Calculated properties

We ran r2SCAN on InRhLa (#189) and found that its thermal expansion at 300 K (a) is 16.0 ppm/K, its thermal expansion at 300 K (b) is 16.0 ppm/K and its thermal expansion at 300 K (c) is 10.6 ppm/K.